{"formula": "the reaction cyclo[CH(CH3)CH2N(CH3)2SiHO]* → SiHN(CH2CH(CH3)(O))(CH3)2* on Ni(111)", "xc": "rev-vdW-DF2", "remark": "this method missed its lab check", "activation energy (Ea) relative to the adsorbed reactant state [eV]": 1.28}
{"formula": "Ge in place of one Si atom in the top plane of the Si/Ti-terminated Ti5Si3(0001) surface", "xc": "rev-vdW-DF2", "Ge z-coordinate relative to the top atoms of the clean slab (positive towards vacuum) [Å]": 0.12, "distance of Ge from the ideal lattice position [Å]": 0.12, "shortest Ge–Ti distance [Å]": 2.57, "Bader charge on Ge [e]": -1.32, "largest atomic displacement in the host lattice [Å]": 0.04}
{"formula": "amorphous SiOₓ with x = 1.75 (modelled as Si40O70)", "case": "reaction Si-O + HCl → Si-Cl + H-O of one molecule with one Si-O bond, mean over 3 typical bonds", "xc": "r²SCAN on r²SCAN+rVV10 geometries", "remark": "barely checked against measurements; the glass is a bond-switching model; probably about 0.2 eV too low, to judge by coupled cluster on molecules", "transition-state energy relative to the gas-phase molecule and pristine glass [eV]": 2.01, "activation energy Ea from the lowest-energy pre-reaction state at the bond [eV]": 1.61}
{"formula": "rhombohedral LaAlO3", "sg": "R-3c", "case": "Pd on La's site", "xc": "HSE06", "ZPL of the conduction-band-to-defect transition (initial charge state -1) [eV]": 3.10, "Franck–Condon shift for electron capture at charge -1 [eV]": 1.43, "average phonon energy ⟨ħω⟩ for electron trapping at a defect of charge -1 [meV]": 60, "classical CC-diagram barrier to nonradiative electron trapping by a defect of charge -1 [eV]": 0.49, "emission peak energy for radiative electron capture in charge state -1 [eV]": 1.67, "emission bandwidth at 300 K for electron capture by a center of charge -1 [eV]": 0.76}
{"formula": "clean (101) facet of anatase-phase TiO2", "case": "ordered monolayer of the carboxylic acid C9H18O2 (R-COOH → RCOO* + H*, R = octyl, H* on a surface anion), 3.45 molecules per square nanometre, with 2 in the computational cell", "xc": "r²SCAN+rVV10 on rev-vdW-DF2 geometries", "remark": "this kind of calculation missed its lab check; such changes were mostly too negative", "work function shift relative to the uncoated surface, from the vacuum potential step in the absence of band bending [eV]": -1.22}
{"formula": "N on Si's site near the interface of SiO2 on Si(001)", "case": "1.4 Å into the Si from interface 2, at a site bonded to 4 Si", "xc": "HSE06", "remark": "one site in one model; this method missed its lab check", "energy level above the valence band of silicon for a vertical change of charge state from +1 to 0 [eV]": 0.36, "reorganisation energy released in charge state 0 after vertical charge transition from +1 [eV]": 0.19, "energy level above the valence band of silicon for a vertical change of charge state from 0 to +1 [eV]": -0.08, "reorganisation energy released in charge state +1 after vertical charge transition from 0 [eV]": 0.25, "mass-weighted distortion ΔQ (+1/0) [amu^½ Å]": 2.0}
{"formula": "layered hexagonal (held flat) AlN with Ca on 16.7% of the cation sites and Ti on 16.7% of the cation sites", "case": "clamped to the wurtzite phase's (0001) plane at 0% biaxial strain, one quasi-random Al32Ca8Ti8N48 cell", "xc": "r²SCAN+rVV10", "remark": "not checked against measurements", "a [Å]": 3.250, "lattice parameter c [Å]": 4.542}
{"formula": "hydroxylated (101) surface of α-cristobalite SiO2, 4.9 OH nm⁻², all single silanols", "case": "reaction O-Mn(iPr-amd)* + NH3 → O-Mn(NH2)* + HiPr-amd (co-reactant's ligand exchange; following O-H* + Mn(iPr-amd)2 → O-Mn(iPr-amd)* + HiPr-amd; the grafted Mn is bonded to one O and one OH of the surface; iPr-amd = N,N'-diisopropylacetamidinato), surface cell area 1.63 nm²", "xc": "ωB97M-V//r²SCAN+rVV10", "remark": "not checked against measurements; other bonds change too", "energy of reaction between isolated reactants and isolated products [eV]": -0.06}
{"formula": "reaction Rh(Me-amd)(CO)2* → Rh(Me-amd)(CO)* + CO* on Rh(111) precovered with 1.9 Me-amd per nm²", "case": "1.57 nm² cell, Me-amd: N,N'-dimethylacetamidinate", "xc": "optB88-vdW//rev-vdW-DF2", "remark": "the same calculation in rev-vdW-DF2 missed its lab check on clean surfaces' barriers; it binds differently on the clean surface", "transition-state destabilization relative to the clean surface, both energies referenced to the gas (positive = less stable) [eV]": 0.18}
{"formula": "Si at the Σ9 (114)[1-10] symmetric tilt grain boundary in fcc Ir", "case": "substituting for Ir, 3.19 solute atoms per nm²", "xc": "PBEsol + Landauer transport", "remark": "the same calculation in r2SCAN missed its lab check on pure metals' clean boundaries; a lower structure may exist; may not be converged", "added area-specific resistance vs. the undoped boundary [fΩ m²]": 0.071, "specific resistance (resistance × area) [fΩ m²]": 0.614, "1 − T̄ (T̄ = mean electron transmission probability) [%]": 55.9, "Landauer–Büttiker conductance per unit area [×10¹⁵ S/m²]": 0.9103}
{"formula": "B1 lead sulphide", "case": "Be atom occupying a Pb lattice site (BePb)", "xc": "DD-RSH-CAM", "remark": "this method missed its lab check", "only thermodynamically stable charge state [e]": 0.00}
{"formula": "ordered Hf0.5Zr0.5O2", "sg": "Pc, no. 7", "case": "Al-H pair (Al_{Zr}–H_{i}), polar orthorhombic phase, Hf and Zr in alternate (001) planes, charge +1, spin 1/2, about C1 symmetry, nucleus: Al with 5 O at 1.85 to 1.97 Å and 1 H at 2.13 Å, part of the defect, 2.52 Å from the atom with the most spin", "xc": "HSE06", "remark": "a lower, rearranged state exists; the isotropic part lacks core polarization", "a_iso(²⁷Al) [MHz]": -7.28, "²⁷Al dipolar hyperfine coupling b (A∥ = a_iso + 2b) [MHz]": 0.72}
{"formula": "Ta5N6", "sg": "P6_3/mcm, no. 193", "case": "Au interstitial (Au_{i})", "xc": "r2SCAN", "Bader charge on Au [e]": 0.27, "atomic magnetic moment of gold [μB]": 0, "relaxation volume [Å³]": 17.8, "shortest gold-nitrogen distance [Å]": 1.93}
{"formula": "vacuum-separated ZrO2 (001) slab containing 6 cation planes and constructed from the antipolar orthorhombic structure (space group Pbca)", "case": "indexed on a 10.1 × 5.3 × 5.1 Å cell, bare, doped with 1 La for Zr and 1 interstitial H per 53 Å² cell, dopants in the middle layers", "xc": "r²SCAN+rVV10", "remark": "not checked against measurements", "⟨ECoN⟩ of La": 7.4, "average bond length around lanthanum [Å]": 2.431, "average Bader charge on the lanthanum atoms [e]": 2.16, "nearest La–H separation [Å]": 2.89, "mean per-bond change in bond vector at large distances from the dopants [Å]": 0.12}
{"formula": "polar orthorhombic hafnium dioxide", "sg": "Pca2_1, no. 29", "case": "C atom occupying an O lattice site (CO), O site, CN = 4 (Hf), d_avg = 2.18 Å, M = 0 μB (q = +6), 1 μB (q = +5), metastable at q = +6", "xc": "HSE06", "remark": "it has rearranged away from the named sites; one charge is never the lowest (negative U); an unsure charge correction; a lower structure may be missing", "trap level Et − Ev (6+/5+) [eV]": 1.94, "trap depth Ec − Et (6+/5+) [eV]": 4.15}
{"formula": "near-interfacial Al atom occupying one Si site in a stack of SiO2 on the polar planes of 4H-SiC", "case": "in the 4H-SiC, 3.2 Å away from interface 1 with SiO2, Si face (0001)", "xc": "TASK", "remark": "one site in one model; shallow levels aren't counted", "energetically favored charge state across the whole 4H-SiC bandgap [e]": -1}